DFT results

Al2SiO5 layer on the (0001) surface of GaN, Ga dangling bond (backed by three N) with Si in place of the Ga (charge 0; 0.7 Å into the GaN from the interface at the Ga face (0001) of GaN; nearest its centre are Si at 0.0 Å, N at 1.9 Å and N at 1.9 Å) in a stack; PBEsol on HSE06 geometries (remark: atoms' shifts narrowly missed their lab check; one small model of the interface); initial-state N 1s binding-energy shift caused by the defect (one atom 1.9 Å from the defect's centre, the lower in value of 2 sorts there): 0.09 eV; initial-state N 1s binding-energy shift caused by the defect (mean over 2 atoms 1.9 Å from the defect's centre, the higher in value of 2 sorts there): 0.30 eV; initial-state Ga 2p binding-energy shift caused by the defect (one atom 3.1 Å from the defect's centre, the lower in value of 2 sorts there): 0.11 eV; initial-state Ga 2p binding-energy shift caused by the defect (one atom 3.1 Å from the defect's centre, the higher in value of 2 sorts there): 0.17 eV; initial-state O 1s binding-energy shift caused by the defect (one atom 3.1 Å from the defect's centre): -0.01 eV; initial-state Ga 2p binding-energy shift caused by the defect (mean over 3 atoms 3.2 Å from the defect's centre): 0.16 eV
4H-SiC, Al(C) center, on the hexagonal site of C, net spin 2 μB at charge +1 and 1 μB at charge 0; DD-r²SCAN + one-dimensional multiphonon theory with HSE06 coupling (remark: the same atoms are lower as another defect; the spin is unsure; from an extrapolated curve; other routes probably dominate; such values missed their lab check badly, and real capture can be far faster); direct multiphonon capture cross-section at 300 K (electron capture at charge +1): 1e-24 cm²; direct multiphonon capture cross-section at 300 K (hole capture at charge 0): 1.7e-19 cm²
gas-phase reaction Hf(CH3O)3Cp + SiH(OSiH3)3 → HfH(CH3O)2Cp + Si(OCH3)(OSiH3)3, second reactant: a molecular model of a hydride; surface modeled: silica; ωB97X-D3(BJ); Hf-O distance (reacting bond in the first reactant): 1.94 Å; Hf-O Mayer bond order (reacting bond in the first reactant): 1.02; Hirshfeld charge on the Hf in the first reactant: 0.73 e; Si-H distance (reacting bond in the second reactant): 1.47 Å; Si-H Mayer bond order (reacting bond in the second reactant): 0.97; Hirshfeld charge on the Si at the reaction site in the second reactant: 0.56 e
gas-phase silylation Ni(CH2CHCH2)Cp + SiHCl3 → Ni(SiCl3)Cp + CH3CHCH2; PBE0-D3(BJ)//ωB97X-D3(BJ) (remark: not checked against measurements; a ground state's spin is unsure); reaction enthalpy at 298 K: 28.1 kJ/mol
4-atom In nucleus on an Ir(111) substrate, unreacted with the surface; RPBE (remark: the same calculation in r2SCAN+rVV10 missed its lab check; a larger cell may hold a lower, longer shape); energy of the heaped or upright form less the flat-lying form: 0.72 eV
reaction SiI* + H* → HI* + Si* on Si/Ti-terminated Ti5Si3(0001); harmonic transition-state theory on optB88-vdW//rev-vdW-DF2 (remark: the same calculation in rev-vdW-DF2 missed its lab check on barriers; the program warned about an electronic state; a much lower path may exist; the path's real top is probably higher; only an estimate, as no saddle converged); log10 of the forward rate constant in s⁻¹ (200 °C, per site at unit coverages): -13.3; log10 of the forward rate constant in s⁻¹ (300 °C, per site at unit coverages): -8.5; log10 of the forward rate constant in s⁻¹ (400 °C, per site at unit coverages): -5.1; log10 of the backward rate constant in s⁻¹ (300 °C, per site at unit coverages): 9.2
reaction Rh(acac)(cod)* + O* → Rh(acac)* + cyclo[CH(O)CH2CH2CHCHCH2CH2CH]* on Rh(211), acac: acetylacetonate, cod: 1,5-cyclooctadiene; RPBE//rev-vdW-DF2 (remark: this method puts whole depositions too far uphill); reaction energy (each species adsorbed separately): 0.00 eV
monoclinic Ga2O3, nearest-neighbor H(i)–Ca(Ga) pair, charge +1, spin 1/2, on the Ga site with 6 O at a mean 2.00 Å, about C1 symmetry, nucleus: O with 2 Ga at 1.90 to 2.07 Å and 1 Ca at 2.31 Å, with the most spin; r²SCAN on HSE06 geometries (remark: in a test radical the isotropic part was over 25% off the all-electron value); isotropic ¹⁷O hyperfine coupling a: -91.3 MHz; axial ¹⁷O hyperfine coupling b (A∥ = a + 2b): -107 MHz
Ru(EtCp)2 adsorbed on bare monoclinic HfO2(001), coverage 0.95 per nm², intact; r²SCAN+rVV10 (remark: not checked against measurements; partly dissociated, with a bond stretched by over 18%; the surface is metastable, as it has a lower form; a bond of the surface opens); adsorption energy (negative if bound): -1.38 eV
BPSG dielectric containing three boron and two phosphorus atoms per 14 silicon atoms (represented by Si28B6P4O75), reaction B-O + CH3OH → B-OCH3 + H-O of one molecule with one B-O bond, at one 1.35 Å bond picked as typical, with the attacked B bonded to 3 O, and the leaving O to 1 B and 1 Si at an angle of 149° to the bond; rev-vdW-DF2 on r²SCAN+rVV10 geometries (remark: the same calculation in r2SCAN+rVV10 missed its lab check on reaction energies; the glass is a bond-switching model; the attacked bond doesn't fully break; the energy may include a settling of the glass); reaction energy (from the free gas and the empty glass, negative if favourable): 0.16 eV
amorphous In-Ga-Zn-O (In:Ga:Zn = 10:1:1), In atom (bonded to 6 O at 2.08 to 2.60 Å), defect-free, quenched sample 6; LAK on r²SCAN geometries (remark: such values missed their lab check, which had only other elements; a learned potential made the glass; the sign means little, as η is near 1); quadrupole coupling C_Q of ¹¹⁵In: -197 MHz
SiCl2CH3* dissociation into CH3* and SiCl2* on the Co/Si-terminated CoSi2(110) surface; harmonic transition-state theory on RPBE//rev-vdW-DF2; log10 of the forward rate constant in s⁻¹ (200 °C): 1.1; log10 of the forward rate constant in s⁻¹ (300 °C): 3.0; log10 of the forward rate constant in s⁻¹ (400 °C): 4.3; log10 of the backward rate constant in s⁻¹ (300 °C, per site at unit coverages): 5.5
cubic CdTe, Cr(Cd) center, with the pure elements as reservoirs; rev-vdW-DF2 with HSE06 band edges (remark: not checked against measurements); formation energy with Fermi level in mid gap: 1.57 eV; most stable charge with Fermi level in mid gap: 0.00 e
BCl3 on the bare IrO2(110) surface, coverage 0.83 per nm², intact; r²SCAN+rVV10 (remark: the thin slab distorts; at best metastable, as a reacted form is lower in r2SCAN+rVV10); net Bader charge on the adsorbate: 0.45 e; work function change on adsorption: -0.13 eV
the gas-phase dissociation Cu(nacnac)(OH2)⁺ → Cu(nacnac)⁺ + H2O, nacnac: N,N'-dimethyl-2,4-pentanediiminato; ωB97M-V//ωB97X-D3(BJ) (remark: not checked against measurements; a structure keeps a stray imaginary mode); dissociation energy at 0 K: 0.91 eV
Si(111), with one CH3 on each top Si atom, reacted XeF2 (split into Xe (with no bond to the surface), CH3F (with CH3 from the slab, with no bond to the surface) and F (on Si)), coverage 0.87 per nm²; r²SCAN on r²SCAN+rVV10 geometries (remark: other products may be lower); shift of the vacuum level by the adsorbate (relative to the adsorbate-free surface): 0.05 eV
ordered In0.25Al0.75As (space group P-43m, cubic), Ru(In) center, an ordered alloy; r²SCAN with HSE06 band edges (remark: less sure for a partly filled d or f shell; a charge may not be stable); transition level above valence band (-1/-2): 1.90 eV; transition level below conduction band (-1/-2): 0.26 eV
SiH3SiHSiH3* dissociation to SiH3SiH* and SiH3* on the mixed Ni/Si termination of NiSi(010) (b < a < c setting); rev-vdW-DF2 (remark: this method missed its lab check; the surface itself rearranges; an adsorbate has partly split); activation barrier from the adsorbed reactant: 0.24 eV
2H-AlN, nearest-neighbor S(N)–C(N) pair, charge +1, spin 1/2, about Cs symmetry, nucleus: Al with 4 N at 1.88 to 1.90 Å, 4.76 Å from the atom with the most spin, mean of 2 alike; r²SCAN on HSE06 geometries; quadrupole coupling eQVzz/h of ²⁷Al: 2.46 MHz; net spin on the atom (in its Voronoi cell): 0.004 electrons
amorphous In-Ga-Zn-O (In:Ga:Zn = 1:4:1), O atom (bonded to 2 Ga and 1 Zn; 2.69 Å from the defect) at an O vacancy holding two H (charge 0; as two H on metals; the missing O was bonded to 3 Ga and 1 Zn; nearest metals Ga at 1.7 Å, Ga at 2.0 Å, Ga at 2.4 Å, Zn at 2.7 Å and Ga at 3.5 Å); HSE06 on r²SCAN geometries (remark: such values missed their lab check; a learned potential made the glass); quadrupole coupling C_Q of ¹⁷O: 5.06 MHz
the gas-phase ligand exchange Mo(CH2CHCH2)4 + BH3 → MoH(CH2CHCH2)3 + BH2CH2CHCH2; transition-state theory with Eckart tunneling on PBE0-D3(BJ)//ωB97X-D3(BJ) (remark: not checked against measurements; the pair may be trapped as a complex); log10 of the rate constant in cm³ molecule⁻¹ s⁻¹ (100 °C, high-pressure limit): -18.6; log10 of the rate constant in cm³ molecule⁻¹ s⁻¹ (200 °C, high-pressure limit): -17.4; log10 of the rate constant in cm³ molecule⁻¹ s⁻¹ (300 °C, high-pressure limit): -16.6; log10 of the rate constant in cm³ molecule⁻¹ s⁻¹ (400 °C, high-pressure limit): -16.1
adsorbate-free Pt(111), C atom (bonded to H and 2 C, and to Pt of the surface; one of 3 alike) of intact adsorbed pyridine, coverage 0.94 per nm²; r²SCAN+rVV10; bond length C-H: 1.08 Å; shortest bond length C-C: 1.43 Å; longest bond length C-C: 1.47 Å; bond length C-Pt (to the surface): 2.19 Å; height above the adsorbate-free surface's top heavy atom: 2.1 Å
the reaction 2/11 Co(s) + Zn(C2H5)2(g) → 1/11 Co2Zn11(s) + 3/2 C(s) + 5/2 CH4(g); rev-vdW-DF2 (remark: this method missed its lab check, putting depositions too far uphill); electronic reaction energy: -2.37 eV; reaction free energy with each gas at 1 bar (200 °C): -3.13 eV; reaction free energy with each gas at 1 bar (300 °C): -3.27 eV; reaction free energy with each gas at 1 bar (400 °C): -3.40 eV
zinc-blende GaAs (space group F-43m), interstitial Pt, charge +1, spin 1/2, about C1 symmetry, nucleus: Ga with 4 As at 2.44 to 2.46 Å, 2.44 Å from the atom with the most spin; PBEsol on HSE06 geometries; net spin on the atom (in its Voronoi cell): 0.004 electrons